- chalcopyrite silver indium selenide, As(Se), 1 in every 20 substituted: r2SCAN meta-GGA (remark: doubtful: the moment doesn't fit the electron count, so bands are partly filled on this k-mesh) total spin magnetic moment of the cell 0.750 μ_B, highest spin moment of any atom 0.229 μ_B
- Na5BrI4 in I4/mmm, S substituting for I (site 2 of 2), 1 in 12: r2SCAN+D4 total spin magnetic moment of the cell 1 μ_B, highest spin moment of any atom 0.751 μ_B